Calculated properties

- amorphous In-Ga-Zn oxide (In:Ga:Zn = 1:3:6), O atom (bonded to 1 In and 2 Zn; 2.88 Å from the defect) at an O vacancy holding two H (charge +2; as one H on metal and a hydroxyl; the missing O was bonded to 4 Zn; nearest metals Zn at 1.8 Å, Zn at 2.1 Å, Zn at 2.7 Å, Zn at 2.9 Å and Ga at 3.5 Å): r²SCAN (remark: such values missed their lab check; a learned potential made the glass) quadrupole coupling C_Q of ¹⁷O 4.76 MHz, field-gradient asymmetry η 0.39
- amorphous In-Ga oxide (In:Ga = 1:5), O atom (bonded to 2 In and 1 Ga; 3.68 Å from the defect) at an O vacancy holding one H (charge -1; as H on metal; the missing O was bonded to 1 In and 2 Ga; nearest metals Ga at 1.8 Å, In at 2.1 Å, Ga at 2.1 Å, Ga at 3.4 Å and Ga at 3.6 Å): HSE06 on r2SCAN geometries (remark: such values missed their lab check; a learned potential made the glass; metals trap two of the electrons, and in HSE06 such forms are almost never as stable as charge +1) quadrupole coupling C_Q of ¹⁷O 5.74 MHz
- non-crystalline In–Ga–Zn oxide with [In]:[Ga]:[Zn] = 1:3:2, O atom (bonded to 2 Ga and 1 Zn; 3.99 Å from the defect) at interstitial H (charge -1; as H on metal; nearest metals Zn at 1.6 Å, Ga at 1.9 Å, Ga at 2.7 Å, Zn at 2.7 Å and Zn at 3.6 Å): r²SCAN (remark: such values missed their lab check; a learned potential made the glass; usually not the lowest form at this charge) quadrupole coupling C_Q of ¹⁷O 5.64 MHz, field-gradient asymmetry η 0.55
- amorphous Ga-Zn oxide (Ga:Zn = 2:1), O atom (bonded to 3 Ga and 1 Zn; 3.81 Å from the defect) at an O vacancy holding two H (charge +2; as one H on metal and a hydroxyl; the missing O was bonded to 2 Ga and 2 Zn; nearest metals Ga at 1.7 Å, Ga at 2.3 Å, Zn at 2.4 Å, Zn at 2.5 Å and Ga at 3.5 Å): HSE06 on r2SCAN geometries (remark: such values missed their lab check; a learned potential made the glass) quadrupole coupling C_Q of ¹⁷O 3.99 MHz